First-principles data

We ran GGA-PBEsol on As_S in trigonal CuGaSSe (space group P3m1, No. 156) (25% As) and found that its unit-cell parameter a is 3.846 Å, its unit cell dimension c is 6.421 Å, its average nearest-neighbor distance at the 4-coordinate dopant site is 2.411 Å and its change in cell volume per atom is 0.502 %.
We ran HSE on a slab cut parallel to the (11-20) plane of ScInN2 (about 7 Å thick) and found that its calculated lowest direct bandgap is 2.504 eV.